Calculated properties

ZrTi₃Te₈, free-standing 2D crystal / hybrid DFT (HSE06) (remark: doubtful) / ionization energy 4.9 eV
Sn₃Se₂S₄, free-standing 2D crystal / DFT-PBEsol / ionization energy 6.4 eV
AsP₅ (Cm, monoclinic), free-standing 2D crystal, 2L / r2SCAN+rVV10 (remark: doubtful) / ionization energy 5.1 eV
In3Ga2As3Sb2 (Imm2), (100) surface, 8.6 Å film / hybrid DFT (HSE06) / ionization energy 4.9 eV
InTaO4 (C2/m), (001) surface, 6.6 Å film / hybrid DFT (HSE06) / ionization energy 9.1 eV
CdI2-type VBr2 (P-3m1), sheet, 4 layers / HSE06+D3 (remark: not the ground state) / ionization energy 6.3 eV
Sc₂Te₃ (R-3, rhombohedral), (10-10) face, 8.1 Å thick film / hybrid DFT (HSE06) / ionization energy 5.5 eV
AgSbS (Pnma), (100) surface, 12.3 Å film / r2SCAN+D3(BJ)-ATM / ionization energy 4.8 eV
Cs₂Al₂P₂S (C2/m, monoclinic), (110) face, 11.2 Å thick film / DFT (r2SCAN) / ionization energy 3.3 eV
K₂TeSe₃ (P2₁/c, monoclinic), (001) face, 12.5 Å thick film / DFT-PBEsol / ionization energy 5.3 eV
Cs₃Ag₂Cl₃Br₂ (I4/mmm, tetragonal), (100) face, 10.2 Å thick film / DFT (r2SCAN) / ionization energy 5.3 eV
PtTeSe4 (P-1), sheet, 1 layer / optB88-vdW / ionization energy 5.4 eV
CaYAuSn (F-43m, cubic), (110) face, 5.2 Å thick film / hybrid DFT (HSE06) / ionization energy 3.5 eV
AgGaOS (P2₁/c, monoclinic), (001) face, 14.6 Å thick film / HISS / ionization energy 7.1 eV
ZrTiO₄ (P2/c, monoclinic), (010) face, 5.1 Å thick film / LAK / ionization energy 8.5 eV
Sr₂CaO₃ (P-3m1, trigonal), (10-10) face, 6.1 Å thick film / optB86b-vdW / ionization energy 3.6 eV
MgCuP (F-43m, cubic), (110) face, 4.1 Å thick film / N12-SX / ionization energy 3.7 eV
WMoS₃Se (Pmc2₁, orthorhombic), free-standing 2D crystal, 1-layer-thick film / DFT (LDA) (remark: doubtful) / ionization energy 6.1 eV
NaRhS₂ (P-3m1, trigonal), (11-20) face, 9.0 Å thick film / HSE12s / ionization energy 5.3 eV
PbMn₂Cl₆ (P-31m, trigonal), (11-20) face, 9.7 Å thick film / DFT (LDA) / ionization energy 6.2 eV
LiAlSi₂O₆ (C2/c, monoclinic), (001) face, 9.8 Å thick film / DFT (r2SCAN) / ionization energy 6.5 eV
NaLiTe (Pnma, orthorhombic), (010) face, 4.6 Å thick film / GAM / ionization energy 4.1 eV
Rb₂K₂CdP₂ (R-3m, rhombohedral), (11-20) face, 11.6 Å thick film / DFT-PBEsol / ionization energy 2.6 eV
GaBNP (P3m1, trigonal), (11-20) face, 7.9 Å thick film / HSE12s+SOC / ionization energy 5.7 eV
TiGeO₄ (P2₁/c, monoclinic), (001) face, 7.4 Å thick film / DFT (r2SCAN) / ionization energy 6.9 eV
SrBeSbH (P3m1, trigonal), (11-20) face, 8.4 Å thick film / DFT (LDA) / ionization energy 4.5 eV
Al2BAs3 (I-4m2), (100) surface, 9.4 Å film / hybrid DFT (HSE06) / ionization energy 5.1 eV
ullmannite-type IrSbSe (P213), (001) surface, 9.3 Å film / TASK / ionization energy 4.8 eV
Mg₂Cd₃Se₂Te₃ (Cm, monoclinic), (010) face, 8.9 Å thick film / hybrid DFT (HSE06) / ionization energy 6.1 eV
In₂S₂Se (R-3m, rhombohedral), free-standing 2D crystal, 1-layer-thick film / r2SCAN+D4 / ionization energy 6.9 eV
KZnP, (11-20) film, about 10 Å thick (on the ordered crystal's own axes), with Cs for the outermost K / SCAN+rVV10 / ionization energy 3.3 eV
Na₂AgPO₄ (I-42m, tetragonal), (100) face, 7.2 Å thick film / hybrid DFT (HSE06) / ionization energy 5.1 eV